The Ge-Mg pair (GeGa–MgGa) in beta-gallium sesquioxide (charge +1, spin 1/2, on the Ga site with 4 O at a mean 1.84 Å and the Ga site with 6 O at a mean 2.00 Å, about C1 symmetry, nucleus: Ga with 4 O at 1.82 to 1.91 Å, 3.25 Å from the atom with the most spin) was studied in DFT-HSE06 (remark: the sign means little, as η is near 1), where its quadrupole coupling eQVzz/h of ⁶⁹Ga equals 25.6 MHz and its field-gradient asymmetry η equals 0.96.

Within PBEsol on HSE06 geometries, the Cd-Cd pair (CdGa–CdGa) in wurtzite gallium mononitride (charge -1, spin 1/2, about Cs symmetry, nucleus: Ga with 4 N at 1.89 to 1.95 Å, 1.89 Å from the atom with the most spin, mean of 2 alike) is found to have a quadrupole coupling eQVzz/h of ⁶⁹Ga of 8.14 MHz and a net spin on the atom (in its Voronoi cell) of -0.001 electrons.